formula	space group	case	functional	remark	result
LiRuSn4	I4/mcm	-	r2SCAN, for the best-conducting or the mean polarisation	-	energy of the lowest-lying plasmon mode for the most conducting or the mean polarization 14.67 eV
LiMnBr4	I-4	-	r2SCAN+U	-	calculated density 3.36 g/cm^3; energy above the convex hull of competing phases 129 meV atom⁻¹
SrSnGeSe3S	Cc	-	r2SCAN+rVV10	-	volume 26.7 A^3/atom
SrMg2MoN4	I-42m	gap: HSE06	the Bethe-Salpeter equation (on r2SCAN's bands, from HSE06's gap)	-	first optically allowed excitonic transition energy (using the HSE06 bandgap) 2.97 eV
SrPdTl2	Cmcm	-	r2SCAN+rVV10	-	formation enthalpy -0.50 eV per atom
RbGaF4	Cmcm	-	r2SCAN+rVV10	-	volume 15.5 A^3/atom
KTl2NbTe4	I-42m	-	r2SCAN+rVV10	-	calculated Eg 1.42 eV
LaTeBr	P4/nmm	-	a learned potential, Reuss's bound at 300 K, on a structure that the potential relaxed and DFT didn't	-	Reuss-averaged bulk modulus BR at 300 K (ML potential) 57.7 GPa
Li7Pd2	P-3m1	-	DFT (r2SCAN)	-	calculated density 3.24 g/cm^3; energy above the convex hull of competing phases 6 meV atom⁻¹; atomisation energy per atom 2.37 eV per atom; electronic DOS g(EF) 0.26 per eV per atom
CsKTa2S6	R3m	-	DFT (r2SCAN)	-	calculated density 4.98 g/cm^3; atomisation energy per atom 4.71 eV per atom
BaPb3Se4	I4/mmm	-	r2SCAN+rVV10	-	total magnetic moment per atom 0.00 μ_B/atom
ordered Rb0.5Li0.5Cl	P4/nmm	-	r2SCAN+rVV10	-	calculated density 2.68 g/cm^3; energy above the convex hull of competing phases 3 meV atom⁻¹; atomisation energy per atom 3.47 eV per atom
SbAsO4	P2_1/m	-	hybrid DFT (HSE06)	-	formation enthalpy -1.28 eV per atom
SrPd2Ge2	I4/mmm	-	DFT (r2SCAN)	-	solar absorptance αs (flat surface) 40 %; LSPR quality factor −ε′/ε″ (λ = 633 nm) 0.40; reflectance at 633 nm 55 %; luminous transmittance in daylight (10 nm film) 50 %
SrYS2	R-3m	-	DFT (r2SCAN)	-	lowest principal plasma energy 3.93 eV; solar absorptance αs (flat surface) 47 %; LSPR quality factor −ε′/ε″ (λ = 633 nm) 1.06; reflectance at 633 nm 52 %; luminous transmittance in daylight (10 nm film) 90 %; reflectance contrast between polarisations at 633 nm 22 points
Rb2MnVBr6	P21/c	-	r2SCAN+U+rVV10	-	volume 29.4 A^3/atom
Tb4O3Cl6	P-31m	-	r2SCAN+rVV10	4f moments left out	total magnetic moment per atom 0.00 μ_B/atom
Li4SrSb2	P63/mmc	-	DFT (r2SCAN)	-	calculated density 3.64 g/cm^3; energy above the convex hull of competing phases 28 meV atom⁻¹; atomisation energy per atom 2.77 eV per atom
LiTiAs	Pnma	-	PBEsol, harmonic	-	minimum PBEsol ω_opt at Γ (< 0 if imaginary) 112 cm⁻¹; highest zone-centre vibrational frequency in PBEsol neglecting LO–TO splitting 491 cm⁻¹; lowest phonon frequency at cell-doubling q-points (PBEsol, negative if imaginary) 72 cm⁻¹; largest imaginary phonon frequency from PBEsol (shown as negative, 0 if none) 0 cm⁻¹; ω_max (PBEsol phonons) 491 cm⁻¹; ⟨ωph⟩ from PBEsol 275 cm⁻¹
OsRhAs2	Pmn21	-	DFT (r2SCAN)	-	logarithmic average phonon frequency ω_log in r2SCAN 8.3 meV; r2SCAN London penetration depth λL in the clean limit 82 nm; coherence length ξ of the defect-free superconductor calculated with the r2SCAN functional 199 nm; superconducting gap variation over the Fermi surface (r2SCAN) 72 %; λ⟨ω²⟩ (r2SCAN) 102 meV²
Mg2Sb	P-3m1	-	r2SCAN+rVV10, averaged at 300 K	-	average effective mass of holes 0.25 m0
RbBiTi2O6	Imm2	-	DFT (LDA)	-	total (electronic + ionic) dielectric constant 90.8
Na2Si3O7	Cmc21	-	r2SCAN+rVV10	-	calculated Eg 5.31 eV
YOBr (yttrium oxybromide)	P4/nmm	-	DFT (r2SCAN)	-	electron density-of-states effective mass 0.73 m0; electron effective mass in the lightest direction 0.56 m0; electron effective mass in the heaviest direction 1.25 m0; splitting between the lowest and next conduction bands at the conduction band minimum 0.47 eV; m*_DOS,h 2.05 m0; minimum eigenvalue of the hole effective-mass tensor 1.31 m0
LiTlTe2	I-42d	-	r2SCAN+rVV10	-	calculated density 5.76 g/cm^3; energy above the convex hull of competing phases 67 meV atom⁻¹; atomisation energy per atom 2.76 eV per atom
PdPb2	I4/mcm	-	r2SCAN, from the optical spectrum	-	Drude plasma energy ħω_p 5.84 eV
AgBiCu2Te4	I-42m	-	DFT (r2SCAN)	-	volume 30.3 A^3/atom
MoSi	Pm-3m	-	DFT (r2SCAN)	-	calculated density 7.41 g/cm^3; energy above the convex hull of competing phases 392 meV atom⁻¹; atomisation energy per atom 5.19 eV per atom; electronic DOS g(EF) 1.15 per eV per atom
Li2BiInS4	C2/c	-	DFT (r2SCAN)	-	calculated density 4.76 g/cm^3; atomisation energy per atom 3.41 eV per atom
RaMoO4	I41/amd	-	hybrid DFT (HSE06)	-	calculated lowest direct bandgap 5.54 eV
CaHSeI	Ima2	-	DFT (r2SCAN)	-	total magnetic moment per atom 0.00 μ_B/atom
Cd6Ti6O17(TeO3)	P1	-	hybrid DFT (HSE06)	-	calculated lowest direct bandgap 3.94 eV; calculated fundamental gap including spin–orbit effects 3.89 eV